{"compound": "InGaAs2(100) [zincblende (110)]/cubic cadmium sulfide (110)", "method": "r2SCAN+rVV10", "work of separation W_sep [J/m2]": 1.31, "minimum film–substrate interatomic distance [Å]": 2.54, "interface dipole energy [eV]": -0.33}
{"compound": "P42/nmc ZrO2(100) on I-42d CaGeN2(100)", "method": "r2SCAN+rVV10", "ideal work of separation [J/m2]": 2.13, "shortest distance across the interface [Å]": 2.12, "interface dipole potential [eV]": -0.55}
{"compound": "Ti2GaN(10-11)/calcium telluride (100)", "method": "r2SCAN+rVV10", "remark": "this method failed a lab check: work of separation", "ideal work of separation [J/m2]": 0.90}
{"compound": "SrZn2As2(0001)/hexagonal molybdenum disulfide (0001)", "method": "r2SCAN+rVV10", "ideal work of separation [J/m2]": 0.39, "shortest distance across the interface [Å]": 2.77, "interface dipole potential [eV]": 0.04}
{"compound": "Cm AlGa3N4(010) [wurtzite (11-20)] on Cmcm InI(010)", "method": "r2SCAN+rVV10", "ideal work of separation [J/m2]": 0.67, "shortest distance across the interface [Å]": 2.26, "interface dipole potential [eV]": 0.53}
{"compound": "indium phosphide (110)/lutetium oxide (110)", "method": "r2SCAN+rVV10", "ideal work of separation [J/m2]": 0.74, "shortest distance across the interface [Å]": 2.20, "interface dipole potential [eV]": 1.48}
{"compound": "YPt3(100)/potassium nitrate (11-20)", "method": "r2SCAN+rVV10", "remark": "this method failed a lab check: work of separation", "ideal work of separation [J/m2]": 0.68}
{"compound": "iron(110)/gallium oxide (11−20) (corundum type) stack", "method": "r2SCAN+rVV10", "remark": "this method failed a lab check: a work of adhesion's change between two substrates", "ideal work of separation [J/m2]": 2.18, "work of adhesion (limited to the metal's work of cohesion) [J/m2]": 2.18, "contact angle [°]": 103}
{"compound": "Al3Sc(111) on TiC(001) (rock salt structure)", "method": "r2SCAN+rVV10", "ideal work of separation [J/m2]": 2.32, "work of adhesion (limited to the metal's work of cohesion) [J/m2]": 2.32, "contact angle [°]": 57, "interlayer distance at the interface [Å]": 1.82}
{"compound": "Pnma BaCl2(100) on F-43m CdSe(110)", "method": "r2SCAN+rVV10", "ideal work of separation [J/m2]": 0.43, "shortest distance across the interface [Å]": 2.59, "interface dipole potential [eV]": -0.38}
{"compound": "thallium(0001)/hafnium oxide (111) (baddeleyite type) stack", "method": "r2SCAN+rVV10", "remark": "this method failed a lab check: a work of adhesion's change between two substrates", "ideal work of separation [J/m2]": 0.47, "work of adhesion (limited to the metal's work of cohesion) [J/m2]": 0.47, "contact angle [°]": 90}
{"compound": "P63/mmc Re(10-10) on I4/mcm FeSn2(110)", "method": "r2SCAN+rVV10", "ideal work of separation [J/m2]": 3.57, "shortest distance across the interface [Å]": 2.60, "contact potential difference (CPD) [eV]": 0.35}
{"compound": "TiAlN2(001) [rock salt (100)]/Ti2AlN(0001)", "method": "r2SCAN+rVV10", "ideal work of separation [J/m2]": 3.04, "shortest distance across the interface [Å]": 2.46, "contact potential difference (CPD) [eV]": -3.17}
{"compound": "Co(0001) on Hf-ended SrHfO3(010) (orthorhombic perovskite structure)", "method": "r2SCAN+rVV10", "remark": "this method failed a lab check: a work of adhesion's change between two substrates", "ideal work of separation [J/m2]": 1.46, "work of adhesion (limited to the metal's work of cohesion) [J/m2]": 1.46, "contact angle [°]": 115}
{"compound": "CuRhO2(01-12)/cubic germanium telluride (100)", "method": "r2SCAN+rVV10", "ideal work of separation [J/m2]": 1.44, "shortest distance across the interface [Å]": 1.97, "interface dipole potential [eV]": 0.54}
{"compound": "tantalum nitride (10-11) [P-62m]/barium antimonate (10-12)", "method": "r2SCAN+rVV10", "remark": "this method failed a lab check: work of separation", "ideal work of separation [J/m2]": 2.86}